r2SCAN+U and HSE06 run on SmMn(SeO3)2Cl [P-1] finished: highest longitudinal-optic (LO) polar mode frequency = 842 cm⁻¹
r2SCAN run on alpha-quartz germanium dioxide finished: highest longitudinal-optic (LO) polar mode frequency = 965 cm⁻¹
r2SCAN and r2SCAN+rVV10 run on SrCaMgAs2 [Cmc2_1] finished: highest longitudinal-optic (LO) polar mode frequency = 322 cm⁻¹
r2SCAN and r2SCAN+rVV10 run on In2SiTe [I-42d] finished: highest longitudinal-optic (LO) polar mode frequency = 367 cm⁻¹
r2SCAN run on CaAsP [C2] finished: highest longitudinal-optic (LO) polar mode frequency = 417 cm⁻¹
r2SCAN+U and HSE06 run on Mn3TeO8 [P1] finished: highest longitudinal-optic (LO) polar mode frequency = 785 cm⁻¹
r2SCAN run on Hf7TiO16 [P1] finished: highest longitudinal-optic (LO) polar mode frequency = 801 cm⁻¹
r2SCAN run on SrAgScS3 [P21/m] finished: highest longitudinal-optic (LO) polar mode frequency = 346 cm⁻¹
r2SCAN and HSE06 run on α-Sr2Cu(BO3)2 finished: highest longitudinal-optic (LO) polar mode frequency = 1395 cm⁻¹
r2SCAN run on scandium tungstate [Pbcn] finished: highest longitudinal-optic (LO) polar mode frequency = 1023 cm⁻¹
r2SCAN and r2SCAN+rVV10 run on BiSb3Te6 [R-3m] finished: highest longitudinal-optic (LO) polar mode frequency = 160 cm⁻¹
r2SCAN run on Rb2KScF6 [I4/m] finished: highest longitudinal-optic (LO) polar mode frequency = 544 cm⁻¹